{"compound": "ZrNi2Sn", "space_group": "Fm-3m", "system": "(110) surface, 6.6 Å film", "method": "DFT-LDA", "surface energy [J/m2]": 1.97}
{"compound": "Ni₆CuAl₅", "space_group": "C2/m, No. 12", "system": "substitutional Fe on the Ni site (next to 7 Al, 1 Cu and 6 Ni), 1/12 substitution", "method": "r2SCAN meta-GGA", "density of states within about 0.4 eV of the Fermi level [states/eV per atom]": 0.520}